Computed values

r²SCAN+U shifted to the HSE06 gap gives Mg2NiO3 (space group C2/m) an onset of direct absorption at 1 per μm of 5.51 eV, a calculated onset above band gap of 0.15 eV, an onset of direct absorption at 10 per μm of 5.66 eV, a direct absorption at 589 nm of 0.00 per μm and an efficiency of an ideal solar cell 0.5 μm thick by direct absorption of 0.0 %.